Computed values

CuAu-ordered In0.5Ga0.5Sb, -1% equibiaxial strain in (001); LDA; volume: 30.4 Å³/atom